When monoclinic VAu4Cd in P21 is calculated with DFT (PBE), the lattice constant a is 4.879 Å, the lattice constant b is 8.003 Å, the lattice constant c is 5.647 Å and the β of the conventional cell is 93.30 °.
When orthorhombic Co3NiTi2 in Amm2 is calculated with SevenNet-l3i5 (machine-learned potential) (remark: doubtful: it relaxed to a cell whose proportions differ from the given one's by over 8%; without LO-TO splitting), the top optical phonon is 267 cm⁻¹.